Computed values

Compound & Symmetry & Functional & Cell length a [Å] & Unit-cell edge length b [Å] & Lattice constant c [Å] \\
\hline
Hf1 O4 Ti1 & P2_12_12 & PBEsol & 4.705 & 5.080 & 5.627 \\